First-principles data

With DFT (LDA), we obtain for wurtzite-structure ZnO with 25% of its cation sites occupied by Sr (stress-free, one quasi-random Zn36Sr12O48 cell, single domain) (remark: not checked against measurements) a piezoelectric constant e33 of 1.43 C/m², a piezoelectric constant e31 of -0.78 C/m², a piezoelectric constant e15 of -0.59 C/m² and a piezoelectric constant e31,f of a clamped film of -1.62 C/m².

Calculations on polar o-phase (Pca21) HfO2 containing uncompensated O vacancies at a site concentration of 3.12% ((111) film at 0% biaxial strain, Hf32O62 cell, single domain, axis 1 the long one and 3 along the polarization as counted from fluorite) with DFT-r2SCAN (remark: not checked against measurements) yield a piezoelectric constant e33 of -1.49 C/m², a piezoelectric constant e31 of -1.61 C/m², a piezoelectric constant e32 of -1.40 C/m², a piezoelectric constant e15 of -0.23 C/m² and a piezoelectric constant e24 of 0.65 C/m².

Calculations on La,Ta-codoped polar orthorhombic ZrO2 (Pca2₁) with 6.25% La and 6.25% Ta on the cation sites ((001) film at 0% biaxial strain, one quasi-random Zr28La2Ta2O64 cell, single domain, axis 1 the long one and 3 along the polarization as counted from fluorite) with r2SCAN+rVV10 (remark: not checked against measurements) yield a piezoelectric constant e33 of -1.89 C/m², a piezoelectric constant e31 of -1.95 C/m², a piezoelectric constant e32 of -1.85 C/m², a piezoelectric constant e15 of -0.27 C/m² and a piezoelectric constant e24 of 0.78 C/m².

Calculations on wurtzite-structure AlN with 41.7% of its cation sites occupied by Sc ((0001) film at -2% biaxial strain, one quasi-random Al28Sc20N48 cell, single domain) with DFT (LDA) (remark: not checked against measurements) yield a piezoelectric constant e33 of 2.43 C/m², a piezoelectric constant e31 of -0.83 C/m², a piezoelectric constant e15 of -0.34 C/m² and a piezoelectric constant e31,f of a clamped film of -2.67 C/m².

Calculations on wurtzite GaN co-doped with Zn (8.33% of cation sites) and Si (8.33% of cation sites) ((0001) film at +2% biaxial strain, one quasi-random Ga40Zn4Si4N48 cell, single domain) with r2SCAN+rVV10 (remark: not checked against measurements) yield a piezoelectric constant e33 of 1.00 C/m², a piezoelectric constant e31 of -0.24 C/m², a piezoelectric constant e15 of -0.19 C/m² and a piezoelectric constant e31,f of a clamped film of -0.49 C/m².

Calculations on polar orthorhombic (Pca21) Hf0.5Zr0.5O2 with Sc on 6.25% of the cation sites and compensating vacancies on 1.56% of the O sites ((111) film at +3% biaxial strain, one quasi-random Hf15Zr15Sc2O63 cell, single domain, axis 1 the long one and 3 along the polarization as counted from fluorite) with DFT (LDA) (remark: not checked against measurements) yield a piezoelectric constant e33 of -1.51 C/m², a piezoelectric constant e31 of -2.16 C/m², a piezoelectric constant e32 of -2.00 C/m², a piezoelectric constant e15 of -0.24 C/m² and a piezoelectric constant e24 of 0.98 C/m².

Calculations on In,Ta-codoped polar orthorhombic Hf0.5Zr0.5O2 (Pca2₁) with 12.5% In and 12.5% Ta on the cation sites (stress-free, one quasi-random Hf12Zr12In4Ta4O64 cell, single domain, axis 1 the long one and 3 along the polarization as counted from fluorite) with DFT-r2SCAN (remark: not checked against measurements) yield a piezoelectric constant e33 of -1.66 C/m², a piezoelectric constant e31 of -2.84 C/m², a piezoelectric constant e32 of -1.79 C/m², a piezoelectric constant e15 of -0.44 C/m² and a piezoelectric constant e24 of 0.60 C/m².

Calculations on wurtzite-structure AlN with 2.08% of its cation sites occupied by B (stress-free, one quasi-random Al47BN48 cell, single domain) with r2SCAN+rVV10 (remark: not checked against measurements) yield a piezoelectric constant e33 of 1.49 C/m², a piezoelectric constant e31 of -0.59 C/m², a piezoelectric constant e15 of -0.29 C/m² and a piezoelectric constant e31,f of a clamped film of -1.00 C/m².